Q: What does ωB97M-V/SMD//B3LYP-D4 with no outer waters give for [ZnF(OH)(H2O)3](aq) (trigonal bipyramidal, singlet)?
A: The zinc–fluorine Wiberg bond order (WBO) is 0.17, the WBI(Zn–OH) is 0.24, the lowest Wiberg index between zinc and an aqua ligand is 0.08 and the max. WBI(Zn–OH2) is 0.10.

Task: estimate the HSE06+rVV10 on r²SCAN+rVV10 geometries result for Ru on free-standing pristine 1L h-BN under +2% biaxial strain (tensile) (where it lands, in a periodic sheet of 72 atoms).
Answer: top filled electronic level, measured from the vacuum level on the side where the atom sits -4.87 eV and LUMO energy relative to the vacuum level on the atom's side -2.48 eV

Q: What does HSE06 on r²SCAN+rVV10 geometries give for a free-standing (010) film of 6 cation layers cut from polar orthorhombic (Pca21) HfO2 (polar axis c, with 2 × (O replaced by NH) on each face per 26 Å² cell) (remark: not checked against measurements; sensitive to the arrangement of H; the k-mesh can miss a band edge)?
A: The two-surface average ionization energy (IE) is 6.10 eV, the E_vac − E_CBM averaged over both faces is 1.65 eV and the calculated electronic band gap (counting any surface states) is 4.45 eV.

Q: What does r²SCAN ΔSCF on r²SCAN+rVV10 geometries give for an O atom (in O3; bonded to O, and to C of the surface; accepting an H bond from O) of reacted O3 (turned into CH3O3 (with CH3 from the slab, on Si)) on α-cristobalite SiO2 (101) with a trimethylsiloxy grafting density of 2.4 nm⁻² and a surface OH density of 2.4 nm⁻² (coverage 0.61 per nm²) (remark: not checked against measurements; one of several forms of this termination; other products may be lower)?
A: The initial-state part of the O 1s shift (relative to O bonded to 2 O in gaseous O3) is -6.19 eV.

Q: What does transition-state theory on optB88-vdW//r²SCAN+rVV10 give for the reaction RuCp2 → C10H9Ru* + H* (by C-H scission, with the H going to the surface's N; RuCp2 = bis(cyclopentadienyl)ruthenium) at a full inhibitor layer of trimethoxy(propyl)silane (bound by Si(nPr)(OMe)3 → SiC5H13O2* + CH3O*; 1.7 per nm²) on bare TiN(100) (1.78 nm² cell, gas at 10 Pa) (remark: not checked against measurements; with estimated vibrations)?
A: The log10(k/s⁻¹) from the adsorbed state at 250 °C is -6.3.

Task: estimate the RPBE + a Boltzmann size-effect model result for L21 ScNi2Ga (averaged over orientations, single crystal with fully diffuse surfaces) (remark: not checked against measurements; its bulk resistivity comes from a calculation that missed its lab check).
Answer: resistivity of a 5 nm wide square wire at 295 K 40.0 uOhm cm, resistivity of a 10 nm wide square wire at 295 K 30.1 uOhm cm, resistivity of a 20 nm wide square wire at 295 K 25.4 uOhm cm and resistivity of a 50 nm wide square wire at 295 K 22.8 uOhm cm

Q: What does detailed balance with unit sticking on r²SCAN+rVV10//rev-vdW-DF2 give for atomic F adsorbed on N-terminated ε-TaN(10-11) (remark: the same calculation in rev-vdW-DF2 missed its lab check on binding energies)?
A: The log₁₀ of the desorption rate coefficient in s⁻¹ at 200 °C is -51.3, the log₁₀ of the desorption rate coefficient in s⁻¹ at 300 °C is -39.8 and the log₁₀ of the desorption rate coefficient in s⁻¹ at 400 °C is -31.8.

Task: estimate the optB88-vdW//rev-vdW-DF2 result for the reaction Mo(N(CH3)2)4* + H* → Mo(N(CH3)2)3* + HN(CH3)2* on Si-terminated Mo3Si(110) (remark: the same calculation in rev-vdW-DF2 missed its lab check; an adsorbed state has a lower form, perhaps behind a barrier; the program warned about an electronic state; only an estimate, as no saddle converged).
Answer: reaction barrier referenced to the separately adsorbed reactants 1.10 eV

Q: What does PW6B95-D3(BJ)//ωB97X-D3(BJ) give for the gas-phase reaction Ir(Me-amd)(CO) + NH3 → IrH(Me-amd)(NH2)(CO) (Me-amd: N,N'-dimethylacetamidinate) (remark: the same calculation in ωB97M-V missed its lab check on activation energies)?
A: The activation enthalpy ΔH‡ at 298 K for the singlet pathway from isolated reactants is -45.4 kJ mol⁻¹.

Q: What does optB86b-vdW on r²SCAN geometries give for substitutional Ag in Rh [No. 225] (remark: not checked against measurements)?
A: The impurity formation energy of Ag with μ_Ag = E_bulk(Ag) is 1.06 eV.

Q: What does ωB97X-D3(BJ) give for gaseous mmp⁺ (singlet, rearranged, cation of: 1-methoxy-2-methyl-2-propoxyl radical)?
A: The zero-point energy is 4.315 eV.

Task: estimate the r²SCAN+rVV10 result for Y-doped polar orthorhombic Hf0.5Zr0.5O2 (Pca2₁) with Y on 6.25% of cation sites and charge-compensating vacancies on 1.56% of O sites (clamped to the polar phase's (001) plane at +3% biaxial strain, in its own lowest orientation, one quasi-random Hf15Zr15Y2O63 cell).
Answer: cell volume normalised by the number of cation sites 35.03 Å^3 and in-plane film stress, averaged over the two in-plane directions (tensile > 0) 8.5 GPa